compound	case	functional	remark	maximum Al-H bond length within the adsorbate [Å]
AlH3(N(CH3)3) adsorbed on Al/Co-terminated CoAl(110) precovered with 6.6 Cl per nm²	0.91 nm² cell	rev-vdW-DF2	the layer rearranges into a higher form than its reference, and a lower one may exist	1.83